With DFT (r2SCAN), we obtain for a N-on-O substitution paired with a S-on-O substitution (N_{O}–S_{O}) in m-HfO2 (charge +1, at a 3-fold site of O, C1 symmetry, local vibrational mode: the only one) (remark: may lie within the host's longitudinal optical band) a KE(defect N)/KE(mode) of 0.79 and a KE(defect S)/KE(mode) of 0.10.
With DFT (r2SCAN), we obtain for P on the In site paired with a Sn-on-In substitution (P_{In}–Sn_{In}) in ZB InP (charge +1, Cs symmetry, local vibrational mode: the 11th highest of 11, in a phonon gap) a KE(defect P)/KE(mode) of 0.23, a fraction of the mode's kinetic energy on one P atom 2.26 Å from the defect P (larger fraction of 2 such atoms) of 0.16, a mode KE fraction on a P neighbor at 2.26 Å from the defect P (lower value of 2 such neighbors) of 0.15, a squared amplitude of the normalised mass-weighted eigenvector on a nearby In atom (highest value among 3 such atoms) of 0.07, a mode kinetic energy fraction on the 2nd-largest contributor of 3 nearby In atoms of 0.07 and a normalised kinetic energy distribution (KED) weight of the In atom contributing 3rd most to the mode out of 3 nearby of 0.03.